Computed values

At the r2SCAN level, tetragonal (P42/nmc) HfO2 with In on 12.5% of the cation sites and Ta on 12.5% of the cation sites (stress-free, one quasi-random Hf24In4Ta4O64 cell) (remark: not checked against measurements; the tetragonal cell is distorted, and is tetragonal only on average) shows an average ion-clamped dielectric constant ε∞ of 4.74.

According to PBEsol, tetragonal (P42/nmc) HfO₂ doped with Si on 6.25% of the cation sites, plus uncompensated vacancies on 3.12% of the O sites (stress-free, one quasi-random Hf30Si2O62 cell) (remark: not checked against measurements; the tetragonal cell is distorted, and is tetragonal only on average; the cell is held, and may deform if free) has an average ion-clamped dielectric constant ε∞ of 5.49.

According to HSE06, polar orthorhombic (Pca21) Hf₀.₅Zr₀.₅O₂ with V on 6.25% of the cation sites and N on 3.12% of the anion sites (stress-free, one quasi-random Hf15Zr15V2O62N2 cell) (remark: not checked against measurements) has an average ion-clamped dielectric constant ε∞ of 4.68.

According to r2SCAN+rVV10, Al-doped tetragonal (P42/nmc) Hf₀.₅Zr₀.₅O₂ with Al on 12.5% of cation sites and compensating vacancies on 3.12% of O sites (clamped to the polar phase's (001) plane at 0% biaxial strain, in its own lowest orientation, one quasi-random Hf14Zr14Al4O62 cell) (remark: not checked against measurements; the tetragonal cell is distorted, and is tetragonal only on average) has an average ion-clamped dielectric constant ε∞ of 4.68.

According to HSE06, monoclinic (P21/c) ZrO₂ with Ce on 6.25% of cation sites, the dopants filling adjacent cation planes in turn, normal to the polar phase's b axis (stress-free, Zr30Ce2O64 cell) (remark: not checked against measurements) has an average ion-clamped dielectric constant ε∞ of 4.57.

At the r2SCAN level, titanium-doped tetragonal-phase ZrO₂ (P42/nmc), doping level 6.25% of cation sites (clamped to the polar phase's (111) plane at +1% biaxial strain, in its own lowest orientation, one quasi-random Zr30Ti2O64 cell) (remark: not checked against measurements; the tetragonal cell is distorted, and is tetragonal only on average) shows an average ion-clamped dielectric constant ε∞ of 5.10.

According to r2SCAN, titanium-doped tetragonal-phase HfO₂ (P42/nmc), doping level 6.25% of cation sites (stress-free, one quasi-random Hf30Ti2O64 cell) (remark: not checked against measurements; the tetragonal cell is distorted, and is tetragonal only on average; the cell is held, and may deform if free) has an average ion-clamped dielectric constant ε∞ of 4.79.

According to r2SCAN+rVV10, tetragonal (P42/nmc) HfO2 with Ce on 12.5% of the cation sites, with the dopants filling adjacent cation planes in turn, normal to the polar phase's c axis (stress-free, Hf28Ce4O64 cell) (remark: not checked against measurements; the tetragonal cell is distorted, and is tetragonal only on average) has an average ion-clamped dielectric constant ε∞ of 5.08.

At the PBEsol level, monoclinic (P21/c) Hf0.5Zr0.5O2 with Y on 6.25% of the cation sites, Ge on 3.12% of the cation sites and compensating vacancies on 1.56% of the O sites (stress-free, one quasi-random Zr15Hf14Y2GeO63 cell) (remark: not checked against measurements) shows an average ion-clamped dielectric constant ε∞ of 5.02.

According to HSE06, Pca21-phase ZrO₂ doped with 12.5% Al and 6.25% Ge (cation-site basis) and containing 3.12% compensating O vacancies (O-site basis) (stress-free, one quasi-random Zr26Al4Ge2O62 cell) (remark: not checked against measurements; the polar phase is strongly distorted) has an average ion-clamped dielectric constant ε∞ of 4.36.

According to r2SCAN+rVV10, tetragonal ZrO₂:Mg,Ta (P42/nmc, 3.12% Mg and 6.25% Ta relative to all cations) (stress-free, one quasi-random Zr29Ta2MgO64 cell) (remark: not checked against measurements) has an average ion-clamped dielectric constant ε∞ of 5.08.

According to r2SCAN+rVV10, tetragonal (P42/nmc) ZrO2 with Ca on 3.12% of the cation sites and compensating vacancies on 1.56% of the O sites (clamped to the polar phase's (001) plane at 0% biaxial strain, in its own lowest orientation, one quasi-random Zr31CaO63 cell) (remark: not checked against measurements) has an average ion-clamped dielectric constant ε∞ of 5.01.

According to r2SCAN, Gd-doped tetragonal (P42/nmc) HfO₂ with Gd on 6.25% of cation sites and compensating vacancies on 1.56% of O sites (clamped to the polar phase's (111) plane at -1% biaxial strain, in its own lowest orientation, one quasi-random Hf30Gd2O63 cell) (remark: not checked against measurements; the tetragonal cell is distorted, and is tetragonal only on average) has an average ion-clamped dielectric constant ε∞ of 4.67.

At the r2SCAN+rVV10 level, tetragonal ZrO₂:In,Ta (P42/nmc, 3.12% In and 3.12% Ta relative to all cations) (stress-free, one quasi-random Zr30InTaO64 cell) (remark: not checked against measurements) shows an average ion-clamped dielectric constant ε∞ of 5.10.

At the LDA level, Hf₀.₅Zr₀.₅O₂ (polar orthorhombic Pca2₁) doped with Mg on 3.12% of the cation sublattice and charge-balanced by vacancies on 1.56% of O sites (stress-free, one quasi-random Zr16Hf15MgO63 cell) (remark: not checked against measurements) shows an average ion-clamped dielectric constant ε∞ of 5.25.

According to PBEsol, cation-anion co-doped m-HfO₂ (P21/c), Sc on 3.12% of cation sites, H on 1.56% of anion sites (stress-free, one quasi-random Hf31ScO63H cell) (remark: not checked against measurements) has an average ion-clamped dielectric constant ε∞ of 4.95.

According to LDA, tetragonal HfO₂ (P42/nmc) whose cation sites are 6.25% Al and 6.25% Y and whose O sites are 3.12% vacant for charge compensation (stress-free, one quasi-random Hf28Al2Y2O62 cell) (remark: not checked against measurements; the tetragonal cell is distorted, and is tetragonal only on average) has an average ion-clamped dielectric constant ε∞ of 4.96.

At the HSE06 level, HfO₂:Y,Si (P21/c monoclinic), Y on 6.25% and Si on 3.12% of cation sites, compensating vacancies on 1.56% of O sites (stress-free, one quasi-random Hf29Y2SiO63 cell) (remark: not checked against measurements) shows an average ion-clamped dielectric constant ε∞ of 4.15.

According to LDA, tetragonal (P42/nmc) HfO2 with Ta on 6.25% of the cation sites and N on 3.12% of the anion sites (stress-free, one quasi-random Hf30Ta2O62N2 cell) (remark: not checked against measurements; the tetragonal cell is distorted, and is tetragonal only on average) has an average ion-clamped dielectric constant ε∞ of 5.33.

At the r2SCAN+rVV10 level, Hf₀.₅Zr₀.₅O₂ (polar orthorhombic Pca2₁) doped with Bi on 18.8% of the cation sublattice and charge-balanced by vacancies on 4.69% of O sites (stress-free, one quasi-random Hf13Zr13Bi6O61 cell) (remark: not checked against measurements) shows an average ion-clamped dielectric constant ε∞ of 5.17.

At the r2SCAN level, tetragonal-phase HfO₂ (P42/nmc) with substitutional nitrogen on 3.12% of the anion sublattice and 1.56% of oxygen sites left empty as compensating vacancies (stress-free, Hf32O61N2 cell) (remark: not checked against measurements; the tetragonal cell is distorted, and is tetragonal only on average) shows an average ion-clamped dielectric constant ε∞ of 4.80.

At the r2SCAN level, Y/Ta co-substituted Pca2₁ Hf₀.₅Zr₀.₅O₂ (Y on 12.5% of cation sites, Ta on 12.5% of cation sites) (stress-free, one quasi-random Hf12Zr12Y4Ta4O64 cell) (remark: not checked against measurements) shows an average ion-clamped dielectric constant ε∞ of 4.87.

According to r2SCAN, the P21/c monoclinic phase of HfO₂ with Cd dopants at 6.25% of cation sites and charge-neutralizing O vacancies at 3.12% of sites (stress-free, one quasi-random Hf30Cd2O62 cell) (remark: not checked against measurements) has an average ion-clamped dielectric constant ε∞ of 4.49.

At the PBEsol level, germanium-doped tetragonal-phase ZrO₂ (P42/nmc), doping level 6.25% of cation sites (clamped to the polar phase's (001) plane at -3% biaxial strain, in its own lowest orientation, one quasi-random Zr30Ge2O64 cell) (remark: not checked against measurements) shows an average ion-clamped dielectric constant ε∞ of 5.47.

At the PBEsol level, tetragonal HfO₂ (P42/nmc) whose cation sites are 3.12% Al and 3.12% Gd and whose O sites are 1.56% vacant for charge compensation (stress-free, one quasi-random Hf30AlGdO63 cell) (remark: not checked against measurements; the tetragonal cell is distorted, and is tetragonal only on average) shows an average ion-clamped dielectric constant ε∞ of 5.04.

According to r2SCAN+rVV10, cerium-doped tetragonal-phase Hf₀.₅Zr₀.₅O₂ (P42/nmc), doping level 25% of cation sites (stress-free, one quasi-random Hf12Zr12Ce8O64 cell) (remark: not checked against measurements; the tetragonal cell is distorted, and is tetragonal only on average) has an average ion-clamped dielectric constant ε∞ of 5.46.

According to r2SCAN+rVV10, Nd-doped tetragonal (P42/nmc) Hf₀.₅Zr₀.₅O₂ with Nd on 12.5% of cation sites and compensating vacancies on 3.12% of O sites (stress-free, one quasi-random Hf14Zr14Nd4O62 cell) (remark: not checked against measurements; the tetragonal cell is distorted, and is tetragonal only on average) has an average ion-clamped dielectric constant ε∞ of 4.85.

At the HSE06 level, Be-doped tetragonal (P42/nmc) HfO₂ with Be on 9.38% of cation sites and compensating vacancies on 4.69% of O sites (stress-free, one quasi-random Hf29Be3O61 cell) (remark: not checked against measurements; the tetragonal cell is distorted, and is tetragonal only on average) shows an average ion-clamped dielectric constant ε∞ of 4.18.

At the r2SCAN+rVV10 level, germanium-doped tetragonal-phase Hf₀.₅Zr₀.₅O₂ (P42/nmc), doping level 6.25% of cation sites (clamped to the polar phase's (001) plane at 0% biaxial strain, in its own lowest orientation, one quasi-random Hf15Zr15Ge2O64 cell) (remark: not checked against measurements; the tetragonal cell is distorted, and is tetragonal only on average) shows an average ion-clamped dielectric constant ε∞ of 4.81.

At the r2SCAN level, Lu-doped tetragonal (P42/nmc) HfO₂ with Lu on 18.8% of cation sites and compensating vacancies on 4.69% of O sites (stress-free, one quasi-random Hf26Lu6O61 cell) (remark: not checked against measurements; the tetragonal cell is distorted, and is tetragonal only on average; nearer to cubic than to tetragonal) shows an average ion-clamped dielectric constant ε∞ of 4.58.

At the PBEsol level, P42/nmc-phase ZrO₂ with 6.25% Y cation substitution, charge-compensated by vacancies on 1.56% of O sites, plus uncompensated vacancies on another 1.56% of O sites (stress-free, one quasi-random Zr30Y2O62 cell) (remark: not checked against measurements) shows an average ion-clamped dielectric constant ε∞ of 5.77.

According to LDA, Pr-doped tetragonal (P42/nmc) ZrO₂ with Pr on 6.25% of cation sites and compensating vacancies on 1.56% of O sites (stress-free, one quasi-random Zr30Pr2O63 cell) (remark: not checked against measurements) has an average ion-clamped dielectric constant ε∞ of 5.53.